Simulation summary

| Crystal | Case | Method | Sheet deformation energy [eV] |
|---|---|---|---|
| single Sr atom on freestanding 1H-NbS2 monolayer with an S divacancy formed by removing the top and bottom S atoms of one column | at the transition state for passing through | rev-vdW-DF2 | 2.92 |